DFT results

1. tetragonal Ga₄RuNi₃ (space group No. 123): r2SCAN minimum Ni–Ga interatomic distance 2.49 Å, minimum Ru–Ga interatomic distance 2.56 Å
2. SrMgPd5P2 (space group P4/mmm): r2SCAN smallest phosphorus–phosphorus separation d_min 2.28 Å, minimum Pd–P interatomic distance 2.42 Å, minimum Mg–Pd interatomic distance 2.79 Å, smallest palladium–palladium separation d_min 2.79 Å, minimum Sr–Pd interatomic distance 3.16 Å
3. rhombohedral C₁₆H₂₄CoKO₁₀ (space group No. 146): r2SCAN+rVV10 minimum H–C interatomic distance 1.10 Å, minimum C–O interatomic distance 1.16 Å, minimum Co–C interatomic distance 1.74 Å, minimum K–O interatomic distance 2.80 Å
4. monoclinic Ga₂InSb₃ (space group No. 9): r2SCAN+rVV10 minimum Ga–Sb interatomic distance 2.64 Å, minimum In–Sb interatomic distance 2.80 Å
5. tetragonal NpOBr (space group No. 129): r2SCAN+rVV10 minimum Np–O interatomic distance 2.34 Å, minimum Np–Br interatomic distance 3.22 Å
6. cubic Cu₆LuO₈Br (space group No. 225): r2SCAN minimum Cu–O interatomic distance 1.91 Å, minimum Lu–O interatomic distance 2.28 Å, minimum Cu–Br interatomic distance 3.24 Å
7. tetragonal Co₂Zr₂Hf (space group No. 127): r2SCAN minimum Zr–Co interatomic distance 2.68 Å, minimum Hf–Co interatomic distance 2.85 Å
8. hexagonal AlTa₄C₂P (space group No. 187): r2SCAN minimum Ta–C interatomic distance 2.18 Å, minimum Ta–P interatomic distance 2.54 Å, minimum Ta–Al interatomic distance 2.86 Å
9. monoclinic Ba₃As₂P₄O₁₆ (space group No. 15): r2SCAN minimum P–O interatomic distance 1.50 Å, minimum As–O interatomic distance 1.77 Å, minimum Ba–O interatomic distance 2.70 Å
10. orthorhombic CdLiNa₂Br₅ (space group No. 36): r2SCAN+rVV10 minimum Li–Br interatomic distance 2.45 Å, minimum Cd–Br interatomic distance 2.71 Å, minimum Na–Br interatomic distance 2.95 Å
11. ZrAu (space group P4/nmm): r2SCAN minimum Zr–Au interatomic distance 2.87 Å
12. orthorhombic Ni₁₃Er₄C₄ (space group No. 65): r2SCAN smallest carbon–carbon separation d_min 1.36 Å, minimum Ni–C interatomic distance 1.85 Å, smallest nickel–nickel separation d_min 2.38 Å, minimum Er–Ni interatomic distance 2.60 Å
13. In2GaNpCl6 (space group R3): r2SCAN+rVV10 minimum Np–Cl interatomic distance 2.74 Å, minimum Ga–Cl interatomic distance 2.95 Å, minimum In–Cl interatomic distance 2.99 Å
14. monoclinic PbCu₄Se₄O₁₂Br₂ (space group No. 15): r2SCAN+U minimum Se–O interatomic distance 1.68 Å, minimum Cu–O interatomic distance 1.92 Å, minimum Pb–O interatomic distance 2.61 Å, minimum Cu–Br interatomic distance 2.94 Å
15. Ba2Cu4Zn5 (space group C2/m): r2SCAN smallest copper–copper separation d_min 2.33 Å, minimum Cu–Zn interatomic distance 2.46 Å, minimum Ba–Cu interatomic distance 3.20 Å
16. orthorhombic NaCs₂GeSb₂ (space group No. 72): r2SCAN+rVV10 minimum Ge–Sb interatomic distance 2.82 Å, minimum Na–Sb interatomic distance 3.17 Å, minimum Cs–Sb interatomic distance 3.79 Å
17. Mg3Rh3Ga2B (space group P-62m): r2SCAN minimum Rh–B interatomic distance 2.27 Å, minimum Mg–B interatomic distance 2.53 Å, minimum Rh–Ga interatomic distance 2.64 Å
18. hexagonal Zn₃Ni₂Y (space group No. 191): r2SCAN minimum Ni–Zn interatomic distance 2.49 Å, minimum Y–Ni interatomic distance 2.94 Å
19. La4MgFe (space group Immm): r2SCAN smallest iron–iron separation d_min 2.35 Å, minimum La–Fe interatomic distance 2.84 Å, minimum La–Mg interatomic distance 3.57 Å
20. Rb2BaPbSb2 (space group Pmc21): r2SCAN+rVV10 minimum Pb–Sb interatomic distance 2.98 Å, minimum Ba–Sb interatomic distance 3.42 Å, minimum Rb–Sb interatomic distance 3.63 Å
21. tetragonal MoPa₂MnO₈ (space group No. 119): r2SCAN+U minimum Mo–O interatomic distance 2.19 Å, minimum Pa–O interatomic distance 2.27 Å, minimum Mn–O interatomic distance 2.30 Å
22. hexagonal In₃RhCa₂ (space group No. 194): r2SCAN minimum Rh–In interatomic distance 2.84 Å, minimum Ca–In interatomic distance 3.29 Å
23. tetragonal BiMgNa (space group No. 129): r2SCAN+rVV10 minimum Mg–Bi interatomic distance 2.96 Å, minimum Na–Bi interatomic distance 3.21 Å
24. orthorhombic MoCa₂BaN₄ (space group No. 31): r2SCAN minimum Mo–N interatomic distance 1.86 Å, minimum Ca–N interatomic distance 2.33 Å, minimum Ba–N interatomic distance 2.62 Å